First-principles data

| crystal | space group | theory | 400–700 nm absorption cross section per volume of a sphere in water in the small-particle limit [μm²/μm³] | 700–1350 nm absorption cross section per volume of a sphere in water in the small-particle limit [μm²/μm³] |
|---|---|---|---|---|
| Cu3Al | Pm-3n | DFT (r2SCAN) | 11 | 6.0 |